Crystal, Space group, System, Functional, Remark, Surface energy [J/m2]
Sr2Sb, I4/mmm, "(100) surface, 4.9 Å film", PBEsol, -, 0.4
Sn4MgTe5 (11-20) surface, "R-3m, rhombohedral", 6.6 Å thin film, HSE03, doubtful: it includes the strain energy of another functional's geometry, 0.4
Ca5Se4Te (001) surface, "I4/m, tetragonal", 11.9 Å thin film, PET-MAD-S 1.6 (machine-learned potential), -, 0.4
Mo3VTa2 (101) surface, "P4/mmm, tetragonal", 6.0 Å thin film, HSE06, doubtful: it includes the strain energy of another functional's geometry, 3.4
CuY2Ge6 (010) surface, "Amm2, orthorhombic", 8.0 Å thin film, LDA, doubtful: it includes the strain energy of another functional's geometry, 1.1
Mn2ZrWO8, Cmmm, "(100) surface, 9.7 Å film", GAM, not the ground state; doubtful: it includes the strain energy of another functional's geometry, 0.8
SnAg2Pd3 (010) surface, "Cmmm, orthorhombic", 12.3 Å thin film, r2SCAN+SOC, -, 1.3
GaCdSbTe (11-20) surface, "R3m, rhombohedral", 6.6 Å thin film, r2SCAN+D3(BJ), doubtful: it includes the strain energy of another functional's geometry, 0.5
Sn2Ta (0001) surface, "P6_422, hexagonal", 7.4 Å thin film, r2SCAN+SOC, -, 1.3
RhPt5, Cmmm, "(100) surface, 5.8 Å film", HSE06, doubtful: it includes the strain energy of another functional's geometry, 2.1
Au2Pd6Zr (100) surface, "C2/m, monoclinic", 16.8 Å thin film, PBEsol, -, 1.8
NbLa2MgO6 (11-20) surface, "R-3, rhombohedral", 11.4 Å thin film, PBEsol, -, 0.9
Hf3Sc2YN6 (010) surface, "C2/m, monoclinic", 4.8 Å thin film, r2SCAN, -, 3.3
Ge11C (100) surface, "C2, monoclinic", 12.2 Å thin film, PET-MAD-S 1.6 (machine-learned potential), -, 0.7
Ba2SrTaO6, C2/m, "(010) surface, 9.1 Å film", r2SCAN, -, 1.0
Pt2Ta (001) surface, "Pnma, orthorhombic", 4.3 Å thin film, r2SCAN, -, 2.1